Task: estimate the r2SCAN+rVV10 result for Cd3STe2 (P3m1, #156).
Answer: lattice thermal conductivity in its best direction at 300 K by the Boltzmann equation in r2SCAN 3.25 W/(m K)

Task: estimate the r²SCAN result for CoCrO3 (R-3, #148) (temperature: 300) (remark: without scattering by spins).
Answer: lattice thermal conductivity in its best direction at 300 K by the Boltzmann equation in r2SCAN 64.16 W/(m K), mean lattice thermal conductivity with one isotope of each element at 300 K by the Boltzmann equation in r2SCAN 58.55 W/(m K), lattice thermal conductivity along a at 300 K by the Boltzmann equation in r2SCAN 54.96 W/(m K), lattice thermal conductivity along b at 300 K by the Boltzmann equation in r2SCAN 54.96 W/(m K) and lattice thermal conductivity along c at 300 K by the Boltzmann equation in r2SCAN 64.16 W/(m K)

Task: estimate the r2SCAN+rVV10 result for LaCo4Sn3Sb9 (R3).
Answer: lattice thermal conductivity in its best direction at 300 K by the Boltzmann equation in r2SCAN 4.47 W/(m K)

Q: What does r2SCAN+rVV10 give for GaInSeTe (R3m, #160) (temperature: 300)?
A: The lattice thermal conductivity in its best direction at 300 K by the Boltzmann equation in r2SCAN is 12.23 W/(m K), the mean lattice thermal conductivity with one isotope of each element at 300 K by the Boltzmann equation in r2SCAN is 8.83 W/(m K), the share of the heat-carrying phonons' scattering that is by four-phonon collisions at 300 K by the Boltzmann equation in r2SCAN is 13.4 %, the free path beyond which half of the heat is carried at 300 K by the Boltzmann equation in r2SCAN is 113.7 nm, the lattice thermal conductivity along a at 300 K by the Boltzmann equation in r2SCAN is 12.23 W/(m K) and the lattice thermal conductivity along b at 300 K by the Boltzmann equation in r2SCAN is 12.23 W/(m K).

Task: estimate the r2SCAN+rVV10 result for Cd2GeP4Si (I-4, #82) (temperature: 300).
Answer: lattice thermal conductivity in its best direction at 300 K by the Boltzmann equation in r2SCAN 13.30 W/(m K), mean lattice thermal conductivity with one isotope of each element at 300 K by the Boltzmann equation in r2SCAN 13.21 W/(m K), share of the heat-carrying phonons' scattering that is by four-phonon collisions at 300 K by the Boltzmann equation in r2SCAN 11.5 %, free path beyond which half of the heat is carried at 300 K by the Boltzmann equation in r2SCAN 475.8 nm, lattice thermal conductivity along a at 300 K by the Boltzmann equation in r2SCAN 13.30 W/(m K) and lattice thermal conductivity along b at 300 K by the Boltzmann equation in r2SCAN 13.30 W/(m K)

In the lab, ZnGeP2 (I-42d) shows a thermal conductivity of 35 W/(m K) (single crystal, in the basal plane).
Task: estimate the r²SCAN result for chalcopyrite zinc germanium diphosphide (I-42d, #122) (temperature: 300).
Answer: lattice thermal conductivity in its best direction at 300 K by the Boltzmann equation in r2SCAN 41.37 W/(m K), mean lattice thermal conductivity with one isotope of each element at 300 K by the Boltzmann equation in r2SCAN 44.91 W/(m K), share of the heat-carrying phonons' scattering that is by four-phonon collisions at 300 K by the Boltzmann equation in r2SCAN 8.8 %, free path beyond which half of the heat is carried at 300 K by the Boltzmann equation in r2SCAN 503.0 nm, lattice thermal conductivity along a at 300 K by the Boltzmann equation in r2SCAN 41.37 W/(m K) and lattice thermal conductivity along b at 300 K by the Boltzmann equation in r2SCAN 41.37 W/(m K)

Q: What does r²SCAN give for Mg3Bi2 (P42/nmc)?
A: The lattice thermal conductivity in its best direction at 300 K by the Boltzmann equation in r2SCAN is 3.11 W/(m K).

Q: What does r2SCAN+rVV10 give for Ag3Au3Ge10P12 (R3m, #160) (temperature: 300)?
A: The lattice thermal conductivity in its best direction at 300 K by the Boltzmann equation in r2SCAN is 0.70 W/(m K), the mean lattice thermal conductivity with one isotope of each element at 300 K by the Boltzmann equation in r2SCAN is 0.61 W/(m K), the share of the heat-carrying phonons' scattering that is by four-phonon collisions at 300 K by the Boltzmann equation in r2SCAN is 21.8 %, the free path beyond which half of the heat is carried at 300 K by the Boltzmann equation in r2SCAN is 1.7 nm, the lattice thermal conductivity along a at 300 K by the Boltzmann equation in r2SCAN is 0.55 W/(m K) and the lattice thermal conductivity along b at 300 K by the Boltzmann equation in r2SCAN is 0.55 W/(m K).